Simulation summary

Hg<sub>2</sub>Cd<sub>3</sub>ZnSe<sub>4</sub>Te<sub>2</sub> (Cm)
functional: DFT (PBEsol)
ΔH<sub>f</sub>: -0.4 eV atom⁻¹

GeSbO<sub>2</sub>I (I4mm)
functional: r2SCAN meta-GGA
ΔH<sub>f</sub>: -1.0 eV atom⁻¹

AuYSe<sub>2</sub> (C2/m)
functional: r2SCAN meta-GGA
ΔH<sub>f</sub>: -1.3 eV atom⁻¹

ordered Mg<sub>0.25</sub>Cd<sub>0.75</sub>S<sub>0.5</sub>Se<sub>0.5</sub> (R3m)
functional: MACE-MPA-0 (machine-learned potential)
frequency of the lowest Γ-point optical mode (negative values denote imaginary frequencies): 43.03 1/cm

Ru<sub>2</sub>HfP<sub>2</sub> (I4/mmm)
functional: rSCAN
V/N: 14 Å³/atom

Al<sub>2</sub>ZnPtY (I4mm)
functional: DFT-LDA
V/N: 18 Å³/atom

RuO2 (Pnnm), on the lattice of RuN2
functional: HSE06 hybrid DFT
near-Fermi-level density of states (DOS, window half-width ≈ 0.4 eV): 0.378 states/eV per atom
highest Gamma-point phonon wavenumber of the calculated cell: 846.9 1/cm

Si4C3Ge (I-42m), at 2.5 GPa
functional: PET-OMAD-S (machine-learned potential)
V/N: 12 Å³/atom

Nb5Cr (Cmmm)
functional: HSE06 hybrid DFT
V/N: 17 Å³/atom

RuNbZrC (P-6m2)
functional: DFT (PBEsol)
remark: without LO-TO splitting
top zone-centre optical mode: 597 1/cm

VWTa<sub>2</sub>C<sub>2</sub> (Pm)
functional: PET-OMat-S (machine-learned potential)
V/N: 13 Å³/atom

CaSc2O4 (Fd-3m)
functional: r2SCAN meta-GGA
remark: without LO-TO splitting
top zone-centre optical mode: 637 1/cm

CuZnIn2 (P63/mmc)
functional: r²SCAN+SOC
near-Fermi-level density of states (DOS, window half-width ≈ 0.2 eV): 0.336 states/eV per atom

Al<sub>3</sub>CdN (Pm-3m)
functional: r2SCAN meta-GGA
remark: without LO-TO splitting
top zone-centre optical mode: 402 1/cm

HfAg<sub>3</sub>NaSe<sub>4</sub> (P-43m)
functional: DFT (PBEsol)
ε<sub>s</sub>: 7

ordered Ba<sub>0.5</sub>Sr<sub>0.5</sub>SnS<sub>2</sub> (P2/m)
functional: r2SCAN meta-GGA
avg. NN distance at the S site (6 neighbors): 3.030 Å